gaseous Ni(C2H4)(CO), name: carbonyl(ethylene)nickel by G0W0@ωB97X-D3(BJ)//ωB97X-D3(BJ) (remark: not checked against measurements) → binding energy of occupied level 13, counted from the highest, with levels of like energy grouped 24.5 eV, binding energy of occupied level 14, counted from the highest, with levels of like energy grouped 34.5 eV
reaction Ir(MeCp)(cod)* → Ir(cyclo[C(CH2)CHCHCHCH])(cod)* + H* on Ir(111), cod: 1,5-cyclooctadiene by harmonic transition-state theory on rev-vdW-DF2 (remark: this method missed its lab check on barriers; an adsorbate's ring lies on the surface, and has nearly left its metal) → log10 of the backward rate constant in site⁻¹ s⁻¹ at 300 °C and unit coverages -15.8
dissociation of adsorbed HCOOH into adsorbed CHOH and O on C₂H₅-precovered Ru(101̄5) (5.9 C₂H₅ per nm²), 1.35 nm² of surface per periodic cell by r2SCAN+rVV10//rev-vdW-DF2 (remark: the same calculation in rev-vdW-DF2 missed its lab check on clean surfaces' barriers; the layer has a lower arrangement that the search missed; the layer rearranges into a higher form than its reference, and a lower one may exist; the search may have missed a lower arrangement of the layer) → energy of the activated complex relative to the reactant in the gas phase 0.33 eV, ΔΔE_TS (covered − clean, each vs. gas phase) 1.07 eV
B absorbed interstitially beneath the Si-terminated (021) surface of C49 TiSi₂, axes a < c < b, 1.2 B atoms/nm², most stable site 2.37 to 4.73 Å deep by rev-vdW-DF2 (remark: the real surface would probably be partly covered by its own adatoms; a host atom moved far off its site) → z(B) − z(top atoms of clean surface) -3.40 Å, shortest B–Si distance 1.98 Å, atoms-in-molecules (AIM) charge of boron -1.73 e
Ni₂Si (space group Pnma), germanium-for-nickel substitution (Ge_Ni), lowest-energy inequivalent site, rich limits bounded by the elemental phases or spontaneous vacancy formation, competing compounds not considered by optB86b-vdW on r2SCAN geometries (remark: not checked against measurements) → solution energy of Ge under Ni-rich conditions, relative to bulk Ge 2.50 eV, solution energy of Ge under Si-rich conditions, relative to bulk Ge 1.69 eV
Si(100)-2×1 with the dangling bond of every dimer atom saturated by one Cl, etch step (*Si)2(*SiCl)SiCl + CF3(g) → (*Si)2SiCl(CF3) + *SiCl• (CF3• breaking the Si-Si dimer bond), computational cell spanning 1.18 nm² in the surface plane by rev-vdW-DF2//r2SCAN+rVV10 (remark: r2SCAN+rVV10 missed its lab check on barriers; a lower path may exist; semilocal DFT tends to lower or remove radicals' barriers) → barrier height ΔE‡ above the adsorbed pre-reaction complex 0.64 eV, TS energy relative to isolated reactants 0.49 eV, reverse barrier height 0.82 eV, overall reaction barrier, taken as the greatest climb from any state to one after it 0.64 eV
wurtzite AlN (space group P63mc), Hf on Al's site next to Y on Al's site, charge -1, spin 1, about Cs symmetry, nucleus: Al with 4 N at 1.82 to 1.90 Å, 5.47 Å from the atom with the most spin, mean of 2 alike by r2SCAN on HSE06 geometries → net spin within the atom's Voronoi cell 0.008 electrons
GaP (F-43m) with Cd on 6.25% of the Ga sites (1.5×10²¹ cm⁻³), periodic array of neutral dopants, at the undoped r2SCAN lattice, no spin-orbit coupling by LAK on r2SCAN geometries (remark: the same calculation in HSE06 missed its lab check) → computed doped-minus-undoped band gap difference using the host-like band edges -0.075 eV
(Mg, Ti) co-doped layered hexagonal AlN with 8.33% Mg and 8.33% Ti on the cation sites, layers held flat, wz (0001) in-plane lattice, ε∥ = -2%, 1 SQS, Al₄₀Mg₄Ti₄N₄₈ by r2SCAN+rVV10 → effective number of nearest neighbors of N 3.3, average bond length lav of N 1.801 Å
bare Al(111), O atom (bonded to 3 Al of the surface) of reacted N2O (split into N2 (with no bond to the surface) and O (on Al)), coverage 0.91 per nm² by RPBE ΔSCF on r2SCAN+rVV10 geometries (remark: not checked against measurements; other products may be lower) → ΔBE(O 1s) vs. O bonded to N in N₂O(g) (adsorbate-free surface work function Φ added) -6.83 eV
In₂O₃ in the amorphous state, O atom (bonded to 4 In; 3.48 Å from the defect) at interstitial H (charge -1; as a hydroxyl; nearest metals In at 2.4 Å, In at 2.6 Å, In at 2.6 Å, In at 2.9 Å and In at 2.9 Å) by HSE06 on r2SCAN geometries (remark: such values missed their lab check; a learned potential made the glass; it may ionize in a larger cell; metals trap two of the electrons, and in HSE06 such forms are almost never as stable as charge +1; includes a lasting rearrangement of the glass) → ¹⁷O quadrupole coupling C_Q (eQV_zz/h) 2.68 MHz
amorphous In-Ga oxide (In:Ga = 2:1), Ga atom (with a share of the trapped electrons; neighbours O at 1.88, 1.90 and 1.94 Å; nearest metal Ga at 2.55 Å; 1.68 Å from the defect) at an O vacancy (charge 0; the missing O was bonded to 2 In and 2 Ga; nearest metals Ga at 1.6 Å, Ga at 1.7 Å, In at 2.6 Å, In at 2.8 Å and Ga at 3.4 Å) by HSE06 ΔSCF on r2SCAN geometries (remark: not checked against measurements; a learned potential made the glass; includes a lasting rearrangement of the glass) → Ga 2p XPS binding energy shift vs. the mean over Ga atoms in the defect-free film 0.10 eV
HfO₂-covered Si(001), Si atom (bonded to 1 O at 1.60 Å and 3 Si at 2.33 to 2.53 Å; bonded to the added O; 0.5 Å into the Si from the interface) at a Si dangling bond (backed by three Si) with added O (charge -1; 0.1 Å into the amorphous HfO2 from the interface) in a stack by r2SCAN ΔSCF on HSE06 geometries (remark: atoms' shifts narrowly missed their lab check; one small model of the interface; the frozen core made Si's shifts 12% too large in test molecules) → Si 2p CLS vs. the same atom with the defect absent 0.35 eV
gaseous XeF2, name: xenon difluoride by G0W0@ωB97X-D3(BJ)//ωB97X-D3(BJ) → binding energy of occupied level 1, counted from the highest, with levels of like energy grouped 12.7 eV
breaking of the silicon-silicon bond in Si(SiH₃)F₂-SiH₃ (a molecular model of silicon) by the OH⁻ ion in water, 1 explicit waters beyond the reactants, c(etchant) = 1 mol/L, associative by ωB97M-V/SMD//B3LYP-D4 (remark: this method missed its lab check; with so few waters the separated reactants lie too high, so the etchant seems too reactive) → Gibbs free energy of the reactant complex relative to the separated reactants at 25 °C 28.3 kJ/mol, Gibbs free energy of the intermediate (adduct) relative to the separated reactants at 25 °C -86.2 kJ/mol, relative Gibbs free energy of transition state 2 at 25 °C (Si–Si bond cleavage and H transfer, separated reactants taken as zero) -47.2 kJ/mol, G_rel of the product complex (25 °C, reference: infinitely separated reactants) -197.5 kJ/mol
AlI3 adsorbed on Al-terminated Al3Ta(110) precovered with 3.6 N(CH3)2 per nm², 1.4 nm² cell by rev-vdW-DF2 (remark: this method missed its lab check on clean surfaces; the layer rearranges into a higher form than its reference, and a lower one may exist; it may split as it lands) → surface binding energy of the adsorbate, Eb (negative if bound) -1.46 eV, ΔΔE_ads vs. clean surface (positive = weaker binding) 1.20 eV
OsAl (space group Pm3̄m), iodine in an interstitial position (Iᵢ), most stable configuration, I on the site of a displaced Al atom, 8 Os and 7 Al neighboring I, host Al left off lattice positions, relative to I2 gas by r2SCAN+rVV10 on rescaled r2SCAN geometries (remark: not checked against measurements; the lowest interstitial has a host atom off its site, which may take a high barrier to reach; the small cell strains the interstitial, raising its energy) → solution energy without ZPE correction 10.19 eV, solution energy including r2SCAN zero-point energy 10.22 eV
an O vacancy with added 2 H near the interface of HfO2/SiO2 on Si(001) (model 2), 0.0 Å into the Si from interface 1, the upper (001) face of Si against SiO2 by DFT-HSE06 (remark: one site in one model) → total spin magnetization in charge state +1 1 μ_B, largest Hirshfeld atomic magnetic moment, on Si, in charge state +1 0.47 μ_B
VN (space group P6̄m2), sodium diffusing by the vacancy mechanism, substitutional on the V site, paired with a V vacancy, chemical potentials limited by the elemental phases or spontaneous vacancy formation, competing compounds neglected by optB86b-vdW on r2SCAN geometries (remark: the same calculation in r2SCAN missed its lab check; a structure wasn't relaxed in its final electronic state; diffusion in real samples may be far faster) → activation energy of diffusion with equilibrium vacancies, V-rich 6.75 eV, activation energy of diffusion with equilibrium vacancies, N-rich 4.01 eV
bilayer with HfS₂ below and PtSSe above, AbC BaC stacking, PtSSe layered S-Pt-Se from the bottom, stacking written from the bottom layer up, anion sites capitalized, lattice mismatch fully accommodated by strain by r2SCAN+rVV10 (remark: not checked against measurements) → total energy relative to the AbC AcB stacking 9.10 meV per unit cell, vertical distance between the nearest atomic planes of adjacent layers 3.027 Å, ΔV (top vacuum − bottom vacuum) 552.8 mV, wavenumber of the rigid-layer shear mode 14.0 cm-1, layer-breathing phonon frequency with the layers treated as rigid 27.7 cm-1, net electron gain of the top layer from the bottom layer 5.15 ×10¹² cm⁻²
hydroxylated hexagonal La2O3(0001), with 10.0 OH per nm², reaction O-H* + O-La(C5H5)2* → (O)2La(C5H5)* + CpH (later ligand exchange; following O-H* + LaCp3 → O-La(C5H5)2* + CpH; the grafted La is bonded to one O and two OH of the surface), 1.20 nm² cell by RPBE//r2SCAN+rVV10 (remark: not checked against measurements) → reaction energy including product desorption 0.45 eV, reaction energy to the separated products at the best site found 0.28 eV, reaction energy with products still adsorbed 0.79 eV, E_des (product) -0.34 eV
bare monoclinic HfO2(001), B atom (in BF2; bonded to 2 F, and to 2 O of the surface) of reacted BF3 (split into BF2 (on Hf and O) and F (on Hf)), coverage 0.95 per nm² by r2SCAN+rVV10 (remark: the surface is metastable, as it has a lower form; other products may be lower) → shortest B–F bond length 1.34 Å, longest B–F bond length 1.55 Å, distance from adsorbate B to the bonded surface O atom 1.46 Å, vertical position with respect to the top non-H surface atom prior to adsorption 0.7 Å
(101) surface of α-cristobalite SiO₂ with 4.9 Q³ silanols per nm², reaction Mg-O-H* + Sn(NMe2)4 → Mg-O-Sn(NMe2)3* + HNMe2 (next cycle's ligand exchange; following O-H* + MgCp2 → O-Mg(C5H5)* + CpH and then O-Mg(C5H5)* + H2O → O-Mg(OH)* + CpH; the grafted Mg is bonded to two O and one OH of the surface), calculated in a cell of 1.63 square nanometers by rev-vdW-DF2//r2SCAN+rVV10 (remark: not checked against measurements; includes a rearrangement of the surface; the reference surface relaxed to a lower form; the starting fragment isn't quite the equation's) → reactant adsorption energy (negative if bound) -1.88 eV
gas-phase ligand exchange MgCp2 + AlCl3 → MgCpCl + AlCpCl2 by PBE0-D3(BJ)//ωB97X-D3(BJ) (remark: not checked against measurements) → reaction enthalpy ΔHr (298 K) 2.1 kJ/mol